DFT results

Ga2Si2O7 (space group C2/m) was studied in r2SCAN meta-GGA (remark: doubtful), where its hole effective mass m$_h$* harmonically averaged over directions equals 1.598 m_e.
rhombohedral Sr$_2$InGa$_3$O$_8$ (space group No. 166) was studied in r2SCAN meta-GGA, where its hole effective mass m$_h$* harmonically averaged over directions equals 4.019 m_e, its Hill shear modulus equals 29.47 GPa, its VRH-averaged elastic modulus E equals 82.78 GPa, its ΔE$_{mix}$ vs. Fd$\bar{3}$m SrIn$_2$O$_4$ and Fd$\bar{3}$m SrGa$_2$O$_4$ equals 4.677 meV per atom, its ν$_H$ equals 0.405 and its longitudinal wave speed c$_L$ in a polycrystal equals 5.699 km/s.
monoclinic Cs$_2$KHSe$_2$O$_8$ (space group No. 12) was studied in AM05 (remark: doubtful), where its hole effective mass m$_h$* harmonically averaged over directions equals 5.840 m_e.
monoclinic Cd$_3$Zn$_3$Se$_5$Te (space group No. 8) was studied in GGA-PBEsol, where its hole effective mass m$_h$* harmonically averaged over directions equals 0.165 m_e.
Within PBEsol+D3(BJ), a sheet of trigonal MgI$_2$ (space group No. 156) (2 layers) is found to have a hole effective mass m$_h$* harmonically averaged over directions of 1.135 m_e.
Within r2SCAN+rVV10, monoclinic W$_2$SeTe$_3$ (space group No. 11) is found to have a hole effective mass m$_h$* harmonically averaged over directions of 1.374 m_e.
trigonal Pb$_2$GeBr$_6$ (space group No. 162) was studied in GLLB-SC, where its hole effective mass m$_h$* harmonically averaged over directions equals 1.091 m_e.
A sheet of monoclinic CoAsO$_4$ (space group No. 12) (4 layers) was studied in r2SCAN+D3(BJ) (remark: doubtful), where its hole effective mass m$_h$* harmonically averaged over directions equals 4.109 m_e.
Within r2SCAN meta-GGA, triclinic CaNbO$_4$ (space group No. 2) (remark: doubtful) is found to have a hole effective mass m$_h$* harmonically averaged over directions of 3.768 m_e.
rhombohedral NaYSSe (space group No. 160) was studied in r2SCAN meta-GGA, where its hole effective mass m$_h$* harmonically averaged over directions equals 0.573 m_e.
monoclinic ZrPt$_2$Se$_5$Te (space group No. 8) was studied in optB88-vdW, where its hole effective mass m$_h$* harmonically averaged over directions equals 0.762 m_e.
monoclinic In$_8$Ga$_4$Sb$_5$P$_7$ (space group No. 5) was studied in HISS+SOC, where its hole effective mass m$_h$* harmonically averaged over directions equals 0.134 m_e.
Within r2SCAN meta-GGA, monoclinic Al$_5$InGa$_2$P$_2$As$_6$ (space group No. 8) is found to have a hole effective mass m$_h$* harmonically averaged over directions of 0.260 m_e and a ΔE$_{mix}$ vs. P3m1 In$_3$GaPAs$_3$ and P3m1 Al$_3$GaPAs$_3$ of 1.944 meV per atom.
triclinic AgCuGa$_2$Te$_3$Se (space group No. 1) was studied in GGA-PBEsol (remark: doubtful: the gap is so narrow that the bands may be inverted), where its hole effective mass m$_h$* harmonically averaged over directions equals 0.087 m_e.
monoclinic Y$_2$Sc$_5$N$_7$ (space group No. 12) was studied in r2SCAN meta-GGA, where its hole effective mass m$_h$* harmonically averaged over directions equals 0.366 m_e.
HfNiGe (space group F-43m) was studied in GGA-PBEsol, where its hole effective mass m$_h$* harmonically averaged over directions equals 0.534 m_e, its Hill shear modulus equals 89.81 GPa, its VRH-averaged elastic modulus E equals 226.5 GPa, its elastic stiffness coefficient c$_{11}$ equals 272.1 GPa and its elastic stiffness coefficient c$_{12}$ equals 100.6 GPa.
Within r2SCAN+D4, rhombohedral Cu$_3$AgAl$_4$O$_8$ (space group No. 166) is found to have a hole effective mass m$_h$* harmonically averaged over directions of 1.050 m_e, a maximum zone-centre vibrational frequency of the computational cell of 765.6 cm⁻¹ and a ΔE$_{mix}$ vs. R$\bar{3}$m CuAlO$_2$ and R$\bar{3}$m AgAlO$_2$ of 13.23 meV per atom.
triclinic AuCoF$_6$ (space group No. 2) was studied in r2SCAN+rVV10, where its hole effective mass m$_h$* harmonically averaged over directions equals 2.833 m_e and its maximum site-projected spin moment equals 3.031 μ_B.
Within HISS+SOC, trigonal SrSnTeO$_6$ (space group No. 149) (remark: doubtful) is found to have a hole effective mass m$_h$* harmonically averaged over directions of 5.183 m_e.
Within r2SCAN meta-GGA, orthorhombic Cu$_2$SiS$_3$ (space group No. 36) is found to have a hole effective mass m$_h$* harmonically averaged over directions of 0.764 m_e.
Mg7PbS4Se2Te2 (space group I4mm) was studied in GGA-PBEsol, where its hole effective mass m$_h$* harmonically averaged over directions equals 0.177 m_e and its ΔE$_{mix}$ vs. P4mm Pb$_4$S$_2$SeTe and P4mm Mg$_4$S$_2$SeTe equals 40.45 meV per atom.
Within DFT-LDA, Sr4O3F2 (space group C2/m) (remark: doubtful) is found to have a hole effective mass m$_h$* harmonically averaged over directions of 1.892 m_e.
tetragonal Sr$_3$BeN$_2$O (space group No. 123) was studied in GGA-PBEsol, where its hole effective mass m$_h$* harmonically averaged over directions equals 0.683 m_e, its Hill shear modulus equals 36.37 GPa, its VRH-averaged elastic modulus E equals 94.99 GPa, its elastic stiffness coefficient c$_{11}$ equals 150.7 GPa and its elastic stiffness coefficient c$_{12}$ equals 43.60 GPa.
monoclinic Cu$_2$Ge$_3$O$_8$ (space group No. 12) was studied in r2SCAN+D3(BJ) (remark: not the ground state; doubtful), where its hole effective mass m$_h$* harmonically averaged over directions equals 1.920 m_e.
monoclinic BeZnGe$_2$As$_4$ (space group No. 5) was studied in r2SCAN meta-GGA, where its hole effective mass m$_h$* harmonically averaged over directions equals 0.158 m_e.
Within r2SCAN+D3(BJ), rhombohedral HfZr$_3$S$_8$ (space group No. 166) is found to have a hole effective mass m$_h$* harmonically averaged over directions of 0.786 m_e and a ΔE$_{mix}$ vs. R$\bar{3}$m HfS$_2$ and R$\bar{3}$m ZrS$_2$ of 0.727 meV per atom.
cubic Ba$_4$TeSe$_3$ (space group No. 229) was studied in GGA-PBEsol, where its hole effective mass m$_h$* harmonically averaged over directions equals 0.284 m_e, its Hill shear modulus equals 20.77 GPa, its VRH-averaged elastic modulus E equals 53.47 GPa, its maximum zone-centre vibrational frequency of the computational cell equals 125.8 cm⁻¹, its ν$_H$ equals 0.287 and its longitudinal wave speed c$_L$ in a polycrystal equals 3.404 km/s.
orthorhombic AgAlTeSe (space group No. 24) was studied in GGA-PBEsol, where its hole effective mass m$_h$* harmonically averaged over directions equals 0.239 m_e, its Hill shear modulus equals 16.60 GPa, its VRH-averaged elastic modulus E equals 45.21 GPa, its maximum zone-centre vibrational frequency of the computational cell equals 364.9 cm⁻¹, its ΔE$_{mix}$ vs. P$\bar{4}$m2 AgAlSe$_2$ and P$\bar{4}$m2 AgAlTe$_2$ equals 7.837 meV per atom and its ν$_H$ equals 0.362.
Within DFT-LDA, tetragonal Hg$_2$SiS$_4$ (space group No. 121) is found to have a hole effective mass m$_h$* harmonically averaged over directions of 0.668 m_e.
Within GGA-PBEsol, monoclinic HfTi$_3$Pd$_4$In$_2$Sb$_2$ (space group No. 5) is found to have a hole effective mass m$_h$* harmonically averaged over directions of 0.861 m_e.
A sheet of monoclinic MgPbBr$_4$ (space group No. 10) (1 layer) was studied in DFT-LDA, where its hole effective mass m$_h$* harmonically averaged over directions equals 0.950 m_e.
tetragonal Sr$_4$PbS$_5$ (space group No. 87) was studied in BLYP, where its hole effective mass m$_h$* harmonically averaged over directions equals 0.444 m_e.